Calculated properties

crystal & space group & case & method & remark & result \\
\hline
hcp Cd & P63/mmc & -0.75% uniaxial strain along [11-20] & r²SCAN & without LO-TO splitting & highest Γ-point phonon frequency 87 1/cm \\
BaSi6N8O & Imm2, no. 44 & -3.6% biaxial strain in the (001) plane, other dimensions held & r²SCAN & - & static dielectric constant 10.4 \\
K2CdSnO4 & I-4 & - & r²SCAN+D3(BJ)-ATM & - & minimum optical phonon frequency ω_min at the Γ point (imaginary modes negative) 92.14 1/cm; mean electronic dielectric constant ε∞ 3.285; n_avg (long-wavelength limit, mean over directions) 1.813; refractive index difference ne − no -0.031 \\
AgSe & C2/m, no. 12 & - & HISS & doubtful: it relaxed to a cell whose proportions differ from the given one's by over 8% & cell volume per atom 23.3 Å^3/atom \\
Ag2CdSiSSe3 & Cm & - & PBEsol & without LO-TO splitting & highest Γ-point phonon frequency 462 1/cm \\
MgZn5S3Se3 & P3m1, no. 156 & -1.2% biaxial strain in the (0001) plane & HSE06 & - & calculated electronic band gap 2.80 eV \\
Ti3Ta2NbCu3Ru3 & Cmm2, no. 35 & - & HSE06 & - & minimum optical phonon frequency ω_min at the Γ point (imaginary modes negative) 73.80 1/cm \\
W2Cu3Zn & P4/mmm, no. 123 & - & HISS & - & calculated electronic band gap 0.00 eV \\